First-principles data

Task: estimate the HSE06 on r²SCAN geometries result for an In atom (bonded to 6 O; 3.83 Å from the defect) at interstitial H (charge -1; as H on metal; nearest metals Zn at 1.6 Å, Ga at 2.0 Å, Zn at 3.0 Å, Zn at 3.1 Å and In at 3.2 Å) in low-density a-InGaZnO4 (ρ = 5.53 g/cm³) (remark: such values missed their lab check, which had only other elements; a learned potential made the glass; usually not the lowest form at this charge).
Answer: ¹¹⁵In nuclear quadrupole coupling constant (C_Q) -221 MHz